First-principles data

Within RPBE, the (11-20) surface of NiAs-type PtBi [P63/mmc] is found to have a DFT-RPBE CO adsorption energy of -0.85 eV.